Computed values

Calculations on MnIrCoGe (manganese iridium cobalt germanide) [F$\bar{4}$3m] with HSE06 yield a formation enthalpy of -0.47 eV per atom. With HSE06, we obtain for Cd substituting for Fe in cubic BaFeO3 [Pm-3m] (1 in 7) an electronic DOS in a window of about ±0.4 eV centered on the Fermi energy of 0.075 states/eV per atom, a spin polarization near the Fermi level of 99.82 % and a cell spin magnetic moment of 22 μ_B. With MACE-MPA-0 (machine-learned potential), we obtain for Ga$_{3}$BNP$_{3}$ [Cm] a G$_{VRH}$ of 39.78 GPa, a Hill-averaged Young's modulus of 102.2 GPa, a Poisson's ratio (Voigt–Reuss–Hill average) of 0.284, a Vickers hardness (empirical model) of 6.007 GPa, a longitudinal acoustic velocity (polycrystalline average) of 5.566 km s⁻¹ and a S-wave velocity of the polycrystalline material of 3.056 km s⁻¹. With r2SCAN, we obtain for the neutral Hf vacancy (V$_\text{Hf}$) in Hf$_{2}$ZrTiN$_{2}$ (hafnium zirconium titanium nitride) [Amm2] (24-atom simulation cell) an electronic DOS in a window of about ±0.4 eV centered on the Fermi energy of 0.529 states/eV per atom. With LDA, we obtain for a (110)-oriented surface of intermetallic Nb$_{4}$Ru$_{5}$Co [C2/m] (t$_{film}$ = 11.9 Å) an E$_{vac}$ − E$_{F}$ of 4.03 eV. With MACE-MPA-0 (machine-learned potential), we obtain for YCo$_{2}$Ge$_{2}$ (yttrium cobalt germanide) [P4/nmm] (remark: without LO-TO splitting) a highest optical phonon frequency at Γ of 262 cm⁻¹. With r2SCAN+SOC, we obtain for a neutral Si vacancy (4-fold site) in La2Ir4CuSi3 [P-4m2] (30-atom cell) an electronic DOS in a window of about ±0.4 eV centered on the Fermi energy of 0.405 states/eV per atom. With PET-OMat-S (machine-learned potential), we obtain for Nb substituting for Mo (12-fold site) in Mo3B2 [P4/mbm] (1 in 18) a substitutional energy of -0.20 eV. Calculations on neutral antisite Ti on the Hf sublattice (Ti$_\text{Hf}$) (next to 2 C and 4 N) in TiHfCN [Pmm2] (32-atom simulation cell) with r2SCAN+SOC yield an electronic DOS in a window of about ±0.4 eV centered on the Fermi energy of 0.287 states/eV per atom. Calculations on intermetallic Ti$_{3}$Ir$_{2}$NiGa$_{3}$ [P$\bar{6}$2m] with PBEsol yield an electronic DOS in a window of about ±0.4 eV centered on the Fermi energy of 0.489 states/eV per atom, a G$_{VRH}$ of 93.22 GPa, a Hill-averaged Young's modulus of 240.3 GPa, an elastic constant C$_{11}$ of 325.2 GPa, an elastic constant C$_{12}$ of 143.3 GPa and an elastic constant C$_{13}$ of 127.8 GPa. With PBEsol, we obtain for a neutral Li interstitial defect (Li$_\text{i}$) in SrBi$_{2}$HfO$_{6}$ (strontium bismuth hafnium oxide) [R3] (supercell size: 30 atoms, reference: pure elements) a ΔE$_{f}$ of 0.22 eV. Calculations on a neutral As self-interstitial (As$_\text{i}$) in Ga$_{4}$P$_{3}$As [Pm] (supercell size: 32 atoms, reference: pure elements) with r2SCAN yield a ΔE$_{f}$ of 4.25 eV. With r2SCAN, we obtain for Pb3Zn2S5 [C2/m] a lattice parameter a of 15.51 angstrom, a lattice parameter b of 4.128 angstrom and a c of 10.15 angstrom. Calculations on intermetallic Hf$_{3}$Zr$_{5}$Au$_{8}$In$_{4}$ [Amm2] with SOGGA11 yield a formation enthalpy of -0.64 eV per atom. Calculations on a 2D slab of NbWS$_{4}$ (niobium tungsten sulfide) [Cm] (layer count 2) with r2SCAN+D3(BJ) yield an E$_{vac}$ − E$_{F}$ of 6.09 eV. Calculations on P incorporated on the As sublattice (P$_\text{As}$) (next to 4 In) in In$_{7}$GaAs$_{8}$ (indium gallium arsenide) [I$\bar{4}$m2] (1 of 16 replaced) with r2SCAN yield a substitutional energy of 0.02 eV. Calculations on a 2D slab of Sn$_{2}$Mo$_{2}$S$_{5}$Se$_{3}$ [Cm] (layer count 2) with HSE06+D3 yield a cleavage energy of 0.29 J/m². With r2SCAN+SOC, we obtain for neutral antisite vanadium on the Ir sublattice in intermetallic TiV$_{2}$Ir [P4$_{2}$/mmc] (32-atom simulation cell) an electronic DOS in a window of about ±0.4 eV centered on the Fermi energy of 0.860 states/eV per atom. With r2SCAN, we obtain for a neutral Ta-on-W antisite (site 3 of 3) in Ta2W3MoN6 [Cm] (36-atom cell, from the pure elements) a ΔE$_{f}$ of -2.17 eV. Calculations on neutral antisite In on the As sublattice (In$_\text{As}$) (site 1 of 5) in In$_{4}$Al$_{2}$As$_{5}$Sb [P3m1] (supercell size: 36 atoms, reference: pure elements) with r2SCAN yield a ΔE$_{f}$ of 2.71 eV. Calculations on Ga$_{3}$Al$_{4}$P$_{6}$As [Cm] with r2SCAN yield a lattice parameter a of 16.94 angstrom, a lattice parameter b of 3.887 angstrom and a c of 9.517 angstrom. With r2SCAN, we obtain for a neutral Mg vacancy in Mg2Pt9Ga [P4/mmm] (24-atom cell, from the pure elements) a ΔE$_{f}$ of 3.44 eV. Calculations on a (11$\bar{2}$0)-oriented surface of HfTiN$_{2}$ (hafnium titanium nitride) [R$\bar{3}$m] (t$_{film}$ = 6.2 Å) with PET-OMAD-S (machine-learned potential) yield a specific surface energy of 2.91 J/m². Calculations on a (100)-oriented film of CaCo$_{4}$As$_{2}$ (calcium cobalt arsenide) (≈14-Å-thick layer, indices in the ordered crystal's lattice basis) with PBEsol yield an E$_{vac}$ − E$_{F}$ of 4.51 eV. With MACE-MPA-0 (machine-learned potential), we obtain for NaYSSe [R3m] a lowest Γ-point phonon frequency excluding acoustic modes (imaginary reported as negative) of 117.1 cm⁻¹. With r2SCAN, we obtain for the (010) surface of Pb2Cd2S3Te [Cm] (6.1 Å film) an electron affinity of 3.16 eV. With rVV10, we obtain for Ni2CuTe2S4 [Cm] an average volume per atom of 18.7 Å3/atom. Calculations on In incorporated on the Ag sublattice (In$_\text{Ag}$) (site 1 of 3) in SrAg$_{6}$As$_{2}$ (strontium silver arsenide) [P4/mmm] (1 of 24 replaced) with PBEsol yield an electronic DOS in a window of about ±0.4 eV centered on the Fermi energy of 0.331 states/eV per atom. Calculations on a neutral Au vacancy in La2PtAuZn4 [Amm2] (32-atom cell) with r2SCAN yield an electronic DOS in a window of about ±0.4 eV centered on the Fermi energy of 0.544 states/eV per atom. With r2SCAN+SOC, we obtain for LuPtSn [P-62m] (remark: doubtful: it includes the strain energy of another functional's geometry) a formation enthalpy of -1.13 eV per atom. With HSE06, we obtain for CsRb$_{2}$Ag$_{3}$P$_{2}$ (cesium rubidium silver phosphide) [R$\bar{3}$m] a G$_{VRH}$ of 10.15 GPa, a Hill-averaged Young's modulus of 26.48 GPa, an elastic constant C$_{11}$ of 35.04 GPa, an elastic constant C$_{12}$ of 11.55 GPa, an elastic constant C$_{13}$ of 17.48 GPa and an elastic constant C$_{33}$ of 43.32 GPa. Calculations on BeY$_{3}$CrS$_{7}$ (beryllium yttrium chromium sulfide) [P6$_{3}$] with PBEsol+DMFT (remark: not the ground state) yield a largest long-lived d-shell local moment in the paramagnetic state of 3.049 μ_B and a highest instantaneous on-site magnetic moment of the d electrons of 3.278 μ_B.